First-principles data

CdHg2Te3 [Cmc21] by HLE17 (remark: doubtful: the gap is so narrow that the bands may be inverted) -> electron effective mass 0.03 m_e
K2GeF2Cl4 [I4/mmm] by DFT (r2SCAN) -> electron effective mass 0.67 m_e